Simulation summary

alpha-cristobalite SiO₂ (101) surface carrying 4.9 × 10¹⁴ single silanols/cm², band of the rock of CH3 bonded to Si (mixed with the antisymmetric Si-C stretch of CH3 bonded to Si; the 2nd highest in wavenumber of 3 such; 2 modes per cell) at the reacting site before the step O-SiMe3* + SiCl4 → O-SiCl3* + SiMe3Cl (earlier: SiMe3(NMe2) binds at O-H and loses NMe2 as HNMe2), 1.6 nm² per periodic cell by rev-vdW-DF2 (remark: not checked against measurements) -> absolute IR intensity A per cell (E-field perpendicular to the surface) 0.3 km/mol